Simulation summary

β-Si3N4 (space group P63/m), interstitial N, charge -2, spin 1/2, about C1 symmetry, nucleus: N with 3 Si at 1.70 to 1.83 Å, 2.3 Å from the atom with the most spin by r2SCAN on HSE06 geometries (remark: this charge is never the stable one) -> quadrupole coupling eQVzz/h of ¹⁴N -1.98 MHz, net spin on the atom (in its Voronoi cell) 0.094 electrons